Computed values

formula; symmetry; theory; formation energy [eV per atom]
S6Se3Ta2; P-1; r2SCAN+rVV10; -0.6
Cl6KNa2Pu; R3; r2SCAN+U; -2.3
Ag2GaZn8; C2/m; r2SCAN; 0.0
C3Mo2Y2; C2/m; r2SCAN; -0.4
B2Ca3S6; C2/c; r2SCAN; -1.5
Sc2Rh5ZnGe2; P4/mbm; r2SCAN; -0.8
L21 Au2InLu; -; r2SCAN; -0.7
AgBa2Te4; P-4m2; r2SCAN+rVV10; -1.2